Simulation summary

## monoclinic SSe3Sn2 (space group Pc)
r2SCAN meta-GGA results
calculated smallest direct gap: 1.178 eV